Computed values

Formula; Space group; Case; Theory; Remark; Average electron effective mass [m_0]
Mg2Pb2SSe3; P3m1; -; GGA-PBEsol; -; 0.41
TaIrSi; F-43m; -; GGA-PBEsol; -; 0.25
Ra₂ZnWO₆; Fm-3m; -; r2SCAN meta-GGA; -; 1.44
LiZrIrPb; F-43m; -; DFT-LDA; doubtful; 2.20
CsSrCO₃F; P-6m2; -; vdW-DF2; -; 0.53
Lu₃AgO₆; P2/m; -; rMS-RPBEl; -; 0.94
ZnP₂; I4₁22; -; r2SCAN meta-GGA; -; 0.27
Ba4Se3Te; I4/mmm; -; mBEEF; doubtful; 0.44
Ga₂Al₂P₃Sb; Cmm2; -; DFT-LDA; -; 0.18
CdMg₂Se₂Te; Cmc2₁; -; DFT-LDA; -; 0.13
Al₃PAs₂; I-4m2; -; TASK; doubtful; 0.32
K₄PdPtS₄; Cm; -; r2SCAN-L; -; 1.04
SnGe₂SSeTe; Cm; -; optB88-vdW; -; 0.20
Sc₂InGa₂N₅; C2/m; -; optB88-vdW; -; 0.55
CaMg₂Sb₂; P-3m1; biaxial ε_∥ = +3%, (0001) plane; GLLB-SC; -; 0.32
CaZn7O8; P3m1; -; r2SCAN meta-GGA; -; 0.23
Sr₆ZrO₈; Fm-3m; -; GGA-PBEsol; -; 0.65
In₂Al₂Sb₃As; P-4m2; -; mTASK; -; 0.10
Al3BN2P2; P-4m2; -; AM05; doubtful: the gap is so narrow that the bands may be inverted; 0.37
Be2Si2As3P; C2; -; DFT-LDA; -; 0.34
Al₄PN₃; P-43m; -; HSE06 hybrid DFT; -; 0.22
PdTl₂Br₆; Fm-3m; -; rMS-RPBEl; -; 0.66
RbCdYF₆; P312; -; GGA-PBEsol; -; 0.65
NaLa₂TaS₃O₃; Pc; -; r2SCAN+D3(BJ)-ATM; doubtful; 2.44